First-principles data

Task: estimate the DFT-r2SCAN result for Nb5V(010) surface (C2/m, #12) (13.6 Å film).
Answer: density of states within about 0.2 eV of the Fermi energy 1.327 states/eV per atom

Task: estimate the DFT-HSE06 result for a substitutional Zn impurity at the Al site (ZnAl) in double perovskite strontium aluminum tantalate (Fm-3m, #225) (1 in 4) (remark: doubtful).
Answer: total magnetic moment per cell 1 Bohr magnetons

Task: estimate the DFT-PBEsol result for AgAu3O4 (P-1, #2) (remark: doubtful: it relaxed to a cell whose proportions differ from the given one's by over 8%).
Answer: calculated band gap E_g 0.00 eV

Q: What does r2SCAN+SOC give for the (110) surface of Sr2MgAu (P4/mmm) (8.1 Å film) (remark: doubtful)?
A: The density of states within about 0.2 eV of the Fermi energy is 0.844 states/eV per atom.

Q: What does MACE-MPA-0 (machine-learned potential) give for TiAl2Cu2 (R-3m, #166)?
A: The G_H is 23.45 GPa, the Young's modulus (Voigt–Reuss–Hill average) is 65.51 GPa, the Γ-point frequency of the computational cell's topmost phonon branch is 274.0 cm^-1, the Poisson's ratio from the Hill-averaged bulk and shear moduli is 0.397, the speed of sound (longitudinal, polycrystalline) is 5.067 km/s and the transverse sound velocity v_t of the polycrystalline aggregate is 2.098 km/s.

Task: estimate the DFT-PBEsol result for BaBi3 (C2/m, #12).
Answer: density of states within about 0.4 eV of the Fermi energy 0.355 states/eV per atom

Task: estimate the DFT-PBEsol result for BaRhIn2(001) surface (Cmcm, #63) (12.0 Å film).
Answer: surface formation energy 0.92 J m⁻²

Task: estimate the DFT (LDA) result for a substitutional Sb impurity at the Al site (SbAl) (6-fold site) in δ-Al3Ni2 (1 in 18).
Answer: density of states within about 0.4 eV of the Fermi energy 0.268 states/eV per atom

Q: What does DFT-PBEsol give for the (101) surface of Nb5Ir4Pd (P4/mmm) (8.4 Å film)?
A: The density of states within about 0.2 eV of the Fermi energy is 0.878 states/eV per atom.

Q: What does HSE12 give for MgCu2SiSSe3(010) surface (Cm, #8) (4.0 Å film)?
A: The calculated band gap E_g is 3.60 eV.

Task: estimate the DFT-HSE06 result for Li substituting for Ta in beta-TaNO (P21/c) (1 in 8).
Answer: calculated largest gap near E_F 2.788 eV and calculated HOMO-LUMO gap 2.788 eV
Experimentally, undoped TaNO (P21/c) has a band gap of 2.5 eV (approximate value).

Task: estimate the DFT (LDA) result for LaIrNi2(11-20) surface (R3m, #160) (4.2 Å film).
Answer: work function 4.34 eV

Q: What does DFT-r2SCAN give for CaAg2GaS4 (I-42m, #121)?
A: The volume is 20.9 Å³/atom.

Task: estimate the DFT (LDA) result for a neutral Co vacancy (VCo) (14-fold site) in Ti5Co6Cu (C2/m, #12) (24-atom cell, from the pure elements) (remark: doubtful: it includes the strain energy of another functional's geometry).
Answer: defect formation enthalpy ΔH_f 1.56 eV

Q: What does DFT-PBEsol give for IrRh(100) surface (Pmmn, #59) (12.1 Å film) (remark: doubtful)?
A: The density of states within about 0.2 eV of the Fermi energy is 1.340 states/eV per atom.

Q: What does DFT-PBEsol give for BaSrCdPBi (Cmc21, #36)?
A: The lowest zone-centre optic mode frequency (negative when imaginary) is 33.40 cm^-1.

Q: What does optPBE-vdW give for a substitutional Rb impurity at the Ba site (RbBa) (site 1 of 2) in 6H-barium ruthenium trioxide (P63/mmc, #194) (1 in 6)?
A: The substitutional energy is 3.08 eV.

Task: estimate the HSE12s result for a (010) surface slab of RhCu5 (about 7 Å thick, with Ni for the outermost Cu).
Answer: density of states within about 0.2 eV of the Fermi energy 0.244 states/eV per atom, spin polarisation in the vicinity of the Fermi level -14.62 % and largest atomic spin magnetic moment 1.051 Bohr magnetons

Q: What does PET-OMat-S (machine-learned potential) give for a neutral Cu antisite on the Ge site (CuGe) (site 3 of 3) in Ca2AuCu3Ge4 (P-4m2, #115) (30-atom cell, from the pure elements)?
A: The defect formation enthalpy ΔH_f is 0.92 eV.

Task: estimate the BEEF-vdW result for Ti4Fe2PdPtSb4 (I-4, #82).
Answer: calculated band gap E_g 0.81 eV

Task: estimate the PET-MAD-S 1.6 (machine-learned potential) result for Ag2Al2S3Te (C2).
Answer: B_0 56 GPa

Q: What does DFT-r2SCAN give for SrLaIr2Ga2(11-20) surface (P-3m1, #164) (4.3 Å film)?
A: The work function is 2.98 eV.

Q: What does r2SCAN+rVV10 give for Y2Sc8AlGaN12 (Cm)?
A: The directional harmonic mean hole mass ⟨1/m_h*⟩⁻¹ is 0.473 m0.

Task: estimate the PBEsol+DMFT result for a substitutional Sb impurity at the Bi site (SbBi) in Gd6FeBi2 (P-62m, #189) (1 in 6).
Answer: largest paramagnetic-state d-shell local moment at long times 0.608 Bohr magnetons and largest instantaneous d-electron local moment 1.964 Bohr magnetons